Relaxed structures from a DFT study of CCHCHCHC adsorbed on Al/Ru-terminated RuAl(110)

They can include metastable forms and reference structures, such as a clean host or a free molecule. Learned potentials proposed many of the starting structures, and made any amorphous part.

A slab (Al32C5H3Ru32), relaxed in rev-vdW-DF2 with the first 32 atoms held:
72
Lattice="10.3674 0 0 -3.4558 9.7744 0 0 0 25" pbc="T T F"
Ru 0.864 1.222 6
Al 3.456 1.222 6
Ru 6.048 1.222 6
Al 8.639 1.222 6
Al 0 3.665 6
Ru 2.592 3.665 6
Al 5.184 3.665 6
Ru 7.776 3.665 6
Ru -0.864 6.109 6
Al 1.728 6.109 6
Ru 4.32 6.109 6
Al 6.912 6.109 6
Al -1.728 8.553 6
Ru 0.864 8.553 6
Al 3.456 8.553 6
Ru 6.048 8.553 6
Al 0 0 8.116
Ru 2.592 0 8.116
Al 5.184 0 8.116
Ru 7.776 0 8.116
Ru -0.864 2.444 8.116
Al 1.728 2.444 8.116
Ru 4.32 2.444 8.116
Al 6.912 2.444 8.116
Al -1.728 4.887 8.116
Ru 0.864 4.887 8.116
Al 3.456 4.887 8.116
Ru 6.048 4.887 8.116
Ru -2.592 7.331 8.116
Al 0 7.331 8.116
Ru 2.592 7.331 8.116
Al 5.184 7.331 8.116
Ru 0.842 1.237 10.241
Al 3.453 1.218 10.209
Ru 6.047 1.224 10.223
Al 8.608 1.187 10.18
Al 0.023 3.707 10.18
Ru 2.588 3.664 10.228
Al 5.18 3.673 10.212
Ru 7.793 3.653 10.229
Ru -0.867 6.109 10.223
Al 1.739 6.123 10.196
Ru 4.323 6.107 10.209
Al 6.903 6.11 10.212
Al 3.446 8.537 10.196
Al -1.725 8.556 10.209
Ru 0.861 8.555 10.203
Ru 6.047 8.557 10.228
Ru 4.337 2.428 12.303
Al 6.865 2.489 12.336
Ru 9.486 2.455 12.328
Ru 6.026 4.902 12.308
Al 8.581 4.916 12.336
Ru -2.571 7.32 12.303
Ru 2.6 7.325 12.304
Ru -0.816 9.74 12.301
Ru 7.836 0.056 12.414
Al 1.806 2.381 12.354
Ru 0.832 4.812 12.414
Al 3.445 4.884 12.356
Al 0.025 7.298 12.356
Al 5.183 7.342 12.356
Al -3.371 9.722 12.354
Al 1.767 9.761 12.356
C 9.038 1.062 13.671
C 0.284 3.342 13.671
C 9.396 0.988 15.021
C 0.473 3.03 15.021
H 9.026 0.152 15.626
C -0.136 1.929 15.644
H 1.137 3.657 15.626
H 0.09 1.769 16.703

A slab (Al32C5H3Ru32), relaxed in rev-vdW-DF2 with the first 32 atoms held:
72
Lattice="10.3674 0 0 -3.4558 9.7744 0 0 0 25" pbc="T T F"
Ru 0.864 1.222 6
Al 3.456 1.222 6
Ru 6.048 1.222 6
Al 8.639 1.222 6
Al 0 3.665 6
Ru 2.592 3.665 6
Al 5.184 3.665 6
Ru 7.776 3.665 6
Ru -0.864 6.109 6
Al 1.728 6.109 6
Ru 4.32 6.109 6
Al 6.912 6.109 6
Al -1.728 8.553 6
Ru 0.864 8.553 6
Al 3.456 8.553 6
Ru 6.048 8.553 6
Al 0 0 8.116
Ru 2.592 0 8.116
Al 5.184 0 8.116
Ru 7.776 0 8.116
Ru -0.864 2.444 8.116
Al 1.728 2.444 8.116
Ru 4.32 2.444 8.116
Al 6.912 2.444 8.116
Al -1.728 4.887 8.116
Ru 0.864 4.887 8.116
Al 3.456 4.887 8.116
Ru 6.048 4.887 8.116
Ru -2.592 7.331 8.116
Al 0 7.331 8.116
Ru 2.592 7.331 8.116
Al 5.184 7.331 8.116
Ru 0.866 1.22 10.203
Al 3.453 1.218 10.209
Ru 6.048 1.218 10.227
Al 8.649 1.237 10.197
Al -0.011 3.652 10.197
Ru 2.595 3.666 10.223
Al 5.192 3.664 10.212
Ru 7.772 3.668 10.209
Ru -0.861 6.11 10.227
Al 1.705 6.068 10.181
Ru 4.302 6.122 10.229
Al 6.915 6.101 10.212
Ru 0.885 8.538 10.241
Al -1.726 8.557 10.209
Al 3.487 8.588 10.181
Ru 6.048 8.55 10.223
Ru 2.542 0.035 12.301
Ru 4.299 2.456 12.303
Ru 9.495 2.45 12.305
Al 3.514 4.86 12.336
Ru 6.068 4.873 12.308
Ru 2.608 7.32 12.328
Al 5.229 7.285 12.336
Ru 7.757 7.347 12.303
Al 10.327 0.014 12.356
Al 5.098 0.054 12.353
Al 6.911 2.433 12.357
Al 1.702 2.477 12.356
Al -1.718 4.891 12.357
Ru 0.896 4.963 12.415
Al -0.08 7.394 12.353
Ru 4.259 9.719 12.414
C 1.441 6.434 13.67
C 3.054 8.714 13.671
C 1.248 6.75 15.019
C 2.693 8.791 15.019
H 0.58 6.125 15.623
C 1.854 7.852 15.642
H 3.06 9.629 15.623
H 1.625 8.014 16.699

A slab (Al32C5H3Ru32), relaxed in rev-vdW-DF2 with the first 32 atoms held:
72
Lattice="10.3674 0 0 -3.4558 9.7744 0 0 0 25" pbc="T T F"
Ru 0.864 1.222 6
Al 3.456 1.222 6
Ru 6.048 1.222 6
Al 8.639 1.222 6
Al 0 3.665 6
Ru 2.592 3.665 6
Al 5.184 3.665 6
Ru 7.776 3.665 6
Ru -0.864 6.109 6
Al 1.728 6.109 6
Ru 4.32 6.109 6
Al 6.912 6.109 6
Al -1.728 8.553 6
Ru 0.864 8.553 6
Al 3.456 8.553 6
Ru 6.048 8.553 6
Al 0 0 8.116
Ru 2.592 0 8.116
Al 5.184 0 8.116
Ru 7.776 0 8.116
Ru -0.864 2.444 8.116
Al 1.728 2.444 8.116
Ru 4.32 2.444 8.116
Al 6.912 2.444 8.116
Al -1.728 4.887 8.116
Ru 0.864 4.887 8.116
Al 3.456 4.887 8.116
Ru 6.048 4.887 8.116
Ru -2.592 7.331 8.116
Al 0 7.331 8.116
Ru 2.592 7.331 8.116
Al 5.184 7.331 8.116
Ru 0.846 1.229 10.218
Al 3.435 1.205 10.193
Ru 6.035 1.204 10.22
Al 8.643 1.219 10.233
Al 0.02 3.682 10.194
Ru 2.609 3.659 10.218
Al 5.18 3.668 10.232
Ru 7.788 3.684 10.22
Ru -0.861 6.113 10.194
Al 1.728 6.109 10.231
Ru 4.332 6.095 10.218
Al 6.921 6.134 10.193
Ru 0.861 8.549 10.194
Al 3.447 8.528 10.193
Al -1.728 8.553 10.231
Ru 6.035 8.567 10.218
Al 6.912 2.443 12.177
Ru 2.62 0.027 12.312
Al -1.713 4.908 12.326
Ru 0.836 4.861 12.312
Al 3.392 4.933 12.317
Al 0 7.331 12.348
Ru 7.76 7.296 12.312
Ru 2.608 7.367 12.312
Al -3.392 9.729 12.317
Al 1.714 9.754 12.327
Ru 7.785 0.013 12.41
Al 1.728 2.444 12.355
Ru 9.494 2.431 12.41
Ru 4.329 2.457 12.41
Ru 6.039 4.874 12.409
Al 5.184 7.331 12.355
C 8.235 1.508 13.61
C 5.588 3.38 13.61
C 7.958 1.715 14.979
C 5.875 3.188 14.978
C 6.919 2.455 15.566
H 8.653 1.229 15.675
H 5.185 3.681 15.675
H 6.923 2.461 16.659

A slab (Al32C5H3Ru32), relaxed in rev-vdW-DF2 with the first 32 atoms held:
72
Lattice="10.3674 0 0 -3.4558 9.7744 0 0 0 25" pbc="T T F"
Ru 0.864 1.222 6
Al 3.456 1.222 6
Ru 6.048 1.222 6
Al 8.639 1.222 6
Al 0 3.665 6
Ru 2.592 3.665 6
Al 5.184 3.665 6
Ru 7.776 3.665 6
Ru -0.864 6.109 6
Al 1.728 6.109 6
Ru 4.32 6.109 6
Al 6.912 6.109 6
Al -1.728 8.553 6
Ru 0.864 8.553 6
Al 3.456 8.553 6
Ru 6.048 8.553 6
Al 0 0 8.116
Ru 2.592 0 8.116
Al 5.184 0 8.116
Ru 7.776 0 8.116
Ru -0.864 2.444 8.116
Al 1.728 2.444 8.116
Ru 4.32 2.444 8.116
Al 6.912 2.444 8.116
Al -1.728 4.887 8.116
Ru 0.864 4.887 8.116
Al 3.456 4.887 8.116
Ru 6.048 4.887 8.116
Ru -2.592 7.331 8.116
Al 0 7.331 8.116
Ru 2.592 7.331 8.116
Al 5.184 7.331 8.116
Ru 0.851 1.204 10.22
Al 3.46 1.219 10.232
Ru 6.03 1.229 10.218
Al 8.619 1.205 10.193
Al -0.004 3.668 10.232
Ru 2.605 3.684 10.22
Al 5.204 3.682 10.193
Ru 7.793 3.658 10.218
Ru -0.852 6.095 10.218
Al 1.737 6.134 10.193
Ru 4.322 6.113 10.194
Al 6.912 6.109 10.23
Al -1.737 8.528 10.193
Ru 6.045 8.549 10.194
Ru 0.851 8.567 10.218
Al 3.455 8.553 10.23
Al 1.728 2.444 12.176
Ru 7.803 0.026 12.312
Al 3.47 4.907 12.327
Ru 6.019 4.86 12.312
Al 8.575 4.933 12.317
Ru 2.576 7.296 12.311
Al 5.184 7.33 12.347
Ru -2.576 7.367 12.312
Al 1.792 9.729 12.317
Al 6.897 9.754 12.325
Ru 2.6 0.013 12.408
Ru 4.311 2.431 12.408
Al 6.912 2.443 12.355
Ru -0.855 2.457 12.408
Ru 0.855 4.875 12.407
Al 0 7.331 12.355
C 3.053 1.507 13.608
C 0.403 3.381 13.608
C 2.769 1.707 14.976
C 0.686 3.179 14.976
C 1.727 2.443 15.563
H 3.461 1.217 15.672
H -0.008 3.667 15.673
H 1.726 2.442 16.656
